Calculated properties

Task: estimate the DD-PBE0 on HSE06 geometries result for Cu on Zn's site next to a vacancy of O in wurtzite ZnO (P63mc) (charge +2, spin 1/2, about Cs symmetry, nucleus: Zn with 4 O at 1.95 to 1.97 Å, 3.33 Å from the atom with the most spin, mean of 2 alike).
Answer: zinc-67 nuclear quadrupole coupling constant (NQCC) -4.58 MHz and local spin population from Voronoi analysis 0.000 electrons

Task: estimate the PBEsol on HSE06 geometries result for the Si-Li pair (SiGa–LiZn) in monoclinic InGaZnO4 (P2/m, no. 10) (Ga and Zn ordered in rows, charge +1, spin 1/2, about C1 symmetry, nucleus: Zn with 4 O at 1.97 to 2.03 Å, 2.03 Å from the atom with the most spin).
Answer: zinc-67 nuclear quadrupole coupling constant (NQCC) 9.47 MHz and local spin population from Voronoi analysis 0.011 electrons